First-principles data

clean Si(100)-p(2×2) surface with asymmetric dimers, surface Si atom (bonded to 3 Si, and to Ge of the adsorbate; 0.4 Å below the adsorbate-free surface's top heavy atom) beside reacted GeCl4 (split into Cl2Ge (on Si) and 2 × Cl (on Si)), coverage 0.85 × 10¹⁴ cm⁻² by PBEsol ΔSCF on r2SCAN+rVV10 geometries (remark: its lab check passed, but had no case like this; other products may be lower) => Si 2p3/2 XPS binding energy referred to the vacuum level of the surface before adsorption and calibrated to a single measured peak 104.30 eV, Si 2p3/2 binding energy shift relative to the substrate peak -0.04 eV